RPBE//rev-vdW-DF2 predicts that the reaction HCOOH* + F* → HCOO* + HF* on Ir(100) (remark: not checked against measurements) has a ΔEr (each adsorbed species calculated separately) of -0.47 eV.
DFT (r2SCAN) predicts that sodium incorporated on the magnesium sublattice in ordered Mg0.25Zn0.75Se in P-43m (ordered alloy) has a sodium Bader net charge at a total defect charge of -1 of 0.82 e.
r²SCAN-D4//ωB97X-D3(BJ) predicts that dissociative electron attachment to gas-phase Nb(CF3)Cl4 yielding Nb(CF3)Cl3⁻ + Cl (remark: not checked against measurements) has an Eth (thermochemical, 0 K) of 0.57 eV.
harmonic transition-state theory on rev-vdW-DF2 gives the fragmentation of adsorbed Si2H6 into adsorbed SiH3SiH2 and one hydrogen adatom on the Si-terminated (111) face of C54 TiSi2 precovered with fluorine at an areal density of 15.4 atoms/nm² (simulation cell of 1.36 nm² in the surface plane) (remark: this method missed its lab check on clean surfaces' barriers; the layer has a lower arrangement that the search missed; the surface itself rearranges; counts from the reactant's rearranged layer; the top may be too high, as its layer is in a higher form than the reactant's; may include a further rebuilding of the surface) a log10(reaction probability per collision from the gas) at 300 °C, site blocking by the layer ignored of -15.1.
r²SCAN ΔSCF on r²SCAN+rVV10 geometries gives an F atom (bonded to B; F-B 1.34 Å) of intact adsorbed BF3 on bare GaAs(110) surface (surface concentration Γ = 0.74 nm⁻²) (remark: its lab check passed, but had no case like this) a F 1s BE (vs. E_vac of the adsorbate-free surface, one-point calibration to experiment) of 690.97 eV.
DFT (PBEsol) predicts that NiAl in Pm-3m (in tension along [221], other stresses relaxed) has a tensile Cauchy stress σ at a strain of 1% of 2.49 GPa, a tensile Cauchy stress σ at a strain of 2.5% of 5.97 GPa, a tensile Cauchy stress σ at a strain of 5% of 11.1 GPa and a tensile Cauchy stress σ at a strain of 7.5% of 15.2 GPa.
HISS gives a regular Al-O bond near the interface of amorphous Al2O3 on SnO(001) (0.4 Å into the amorphous Al2O3 from interface 1, total charge 0, reaction: Al-O + HF → Al-F + H-O) (remark: one path at one site in one model; the bonds that change differ from those named; an end point may not be fully relaxed; may include a change elsewhere in the stack; more than one step, with one saddle converged; HSE06 and r2SCAN have different tops; not checked against measurements) an apparent activation energy relative to the separated neutral site and gas-phase HF of 0.39 eV.
rev-vdW-DF2 predicts that the elementary step SiH3Cl* → SiH2Cl* + H* on the Si termination of tetragonal MoSi2(112) at 16.9 nm⁻² F precoverage (simulation cell of 1.24 nm² in the surface plane) (remark: the layer has a lower arrangement that the search missed; the surface itself rearranges; the layer rearranges into a higher form than its reference, and a lower one may exist; may include a further rebuilding of the surface) has a dTS(Si-H), breaking bond of 2.16 Å, an absolute value of the transition-state imaginary frequency, frozen slab of 650 cm⁻¹, a net adsorbate charge at the transition state from Bader analysis of -0.20 e and a ΔE_ZPE‡ for the forward reaction of -0.04 eV.
DFT (r2SCAN) predicts that an O atom (bonded to 4 In; 3.46 Å from the defect) at an O vacancy (charge +2; the missing O was bonded to 3 In; nearest metals In at 2.1 Å, In at 2.2 Å, In at 2.4 Å, In at 2.8 Å and In at 3.3 Å) in amorphous In2O3 (remark: not checked against measurements; a learned potential made the glass; without the cell's charged background, about 0.2 eV higher per unit of positive charge; with the core hole its sign may differ) has an initial-state oxygen 1s core-electron binding energy minus its mean value in the film without defects of 0.14 eV and an initial-state contribution to the O 1s binding energy shift, referenced to the same atom with no defect present of -0.20 eV.
ωB97X-D3(BJ) predicts that the transition state of the gas-phase oxygen transfer MoCp(CO)(NO) + N2O → MoOCp(CO)(NO) + N2 (along the singlet reaction coordinate) has a length of the breaking N–O bond of 1.51 Å, a Mayer bond order of the breaking N–O bond of 0.60, a r(Mo–O) for the bond being formed of 2.07 Å and a Mayer bond order of the forming Mo-O bond of 0.95.
DFT (PBEsol) gives Ge on Te's site in ZnTe in F-43m (charge -2) an isotropic on-site force constant of Ge of 10.9 eV/Å².
HSE06 at r²SCAN's lattice gives silicon incorporated on the hafnium sublattice neighboring carbon incorporated on the oxygen sublattice in o-HfO2 in Pca21 (charge +1, at a 4-fold site of O, C1 symmetry, local vibrational mode: the 3rd highest of 4) (remark: its lab check passed, but had no case like this) a vibrational frequency in the harmonic approximation of 857 cm⁻¹.
r²SCAN+rVV10//rev-vdW-DF2 gives the reaction SiH4* → SiH3* + H* on Si-terminated PtSi(011) (axes b < a < c) precovered with 3.8 CH2CHCH2 per nm² (1.58 nm² cell) (remark: not checked against measurements) a ΔEr (each adsorbed species calculated separately) of -0.52 eV.
DFT (r2SCAN) gives bismuth incorporated on the hafnium sublattice in HfSiO4 in I41/amd (charge state +1) (remark: such values missed their lab check) an initial-state O 1s core-level shift (CLS) in binding energy vs. pristine bulk, mean over 4 atoms 2.1 Å from the defect centre of 1.04 eV and an initial-state O 1s core-level shift (CLS) in binding energy vs. pristine bulk, mean over 4 atoms 2.3 Å from the defect centre of 0.79 eV.
r²SCAN + T-matrix and Boltzmann transport gives Rh on In's site in ZnInGaO4 in R3m (ordered model, neutral, 1e20 defects/cm³, 300 K, relaxation-time approximation) (remark: this method missed its lab check; the real, disordered material conducts heat much less well) a phonon frequency at 50% thermal conductivity accumulation of 1.7 THz and a phonon MFP at 50% thermal conductivity accumulation of 170 nm.
DD-r²SCAN gives indium on the phosphorus site in zinc-blende InP in F-43m (net spin moment: 2 μB for charge +2, 3 μB for charge +1) (remark: the spin is unsure; such values missed their lab check) a vertical emission energy for radiative capture of an electron by the defect in charge state +2 of 0.87 eV and a vertical photoionization energy for hole emission from charge state +2 of 0.61 eV.